DFT results

PbSnSe2 [R3m] by DFT (LDA) → frequency of the lowest Γ-point optical mode (negative values denote imaginary frequencies) 52.47 1/cm
LaYSc2Au4Ga4 [C2/m] by DFT (r2SCAN) → frequency of the lowest Γ-point optical mode (negative values denote imaginary frequencies) 41.57 1/cm
LiLuC2O6 [R-3], +2.4% uniaxial strain along [0001] by DFT (r2SCAN) → frequency of the lowest Γ-point optical mode (negative values denote imaginary frequencies) 91.38 1/cm, average ε_∞ 2.853, direction-averaged n(0) 1.689, n_e − n_o -0.209
SrCu2 [Fd-3m] by PET-MAD-S 1.6 (machine-learned potential) → frequency of the lowest Γ-point optical mode (negative values denote imaginary frequencies) -30.90 1/cm
Au2GeSTe2 [P3m1] by PET-OMat-S (machine-learned potential) → frequency of the lowest Γ-point optical mode (negative values denote imaginary frequencies) -115.6 1/cm
Ta2TiSi3C6 [P3m1] by DFT-PBEsol → frequency of the lowest Γ-point optical mode (negative values denote imaginary frequencies) 45.95 1/cm
NbAu4 [I4/m], -2.4% uniaxial strain along [001] by DFT (r2SCAN) → frequency of the lowest Γ-point optical mode (negative values denote imaginary frequencies) 74.50 1/cm
niobium digermanide (NbGe2) [Fddd] by hybrid DFT (HSE06) → frequency of the lowest Γ-point optical mode (negative values denote imaginary frequencies) 107.3 1/cm